CdZnSnO4 (space group Imma), -4.5% uniaxial strain along [100], other dimensions held | MACE-MPA-0 (machine-learned potential) | energy relative to the unstrained cell: 14.60 meV/atom | uniaxial stress, positive in tension: -8.095 GPa